Calculated properties

compound & case & method & remark & passivation reaction energy (negative if exothermic) exchanging atoms with α-rhombohedral B and Si (Fermi level at mid-gap of 4H-SiC) [eV] \\
\hline
B-for-Si substitution at a Si dangling bond with three C back-bonds near the Al2O3/4H-SiC(0001) interface & in the 4H-SiC, 0.9 Å away from interface 1 with Al2O3, Si face (0001) & DFT-HSE06 & one site in one model; not checked against measurements & -0.33 \\